crystal & symmetry & method & electron band mass [m_e] \\
\hline
Br7 Cs1 Sb2 & P$\bar{1}$, no. 2 & r2SCAN+rVV10 & 2.20 \\
Cu2 O6 Te1 Tl2 & C2/m, no. 12 & r²SCAN & 6.50 \\
iridium(III) bromide (IrBr$_{3}$) & P$\bar{3}$1m, no. 162 & r2SCAN+rVV10 & 1.40 \\
In2 O6 Sn1 Sr1 & R3, no. 146 & r²SCAN & 0.26 \\
C12H14Cl2O5S & P-1 & r2SCAN+rVV10 & 3.60 \\
K4BiNp3O12 & C2/m & r²SCAN & 5.60 \\
Be1 H4 K1 Rb1 & Cmcm, no. 63 & r²SCAN & 0.75 \\
KAgBaCl4 & P21/m & r2SCAN+rVV10 & 0.50 \\
K1 O12 Ta3 Te2 & Pbcm, no. 57 & r²SCAN & 1.60 \\
Cr1 H6 Na2 Rb1 & Pnnm, no. 58 & r²SCAN & 0.72 \\
SrNi4P6 & C2/c & r²SCAN & 0.33 \\
Cl1 Se2 Tl5 & P4/ncc, no. 130 & r2SCAN+rVV10 & 0.40 \\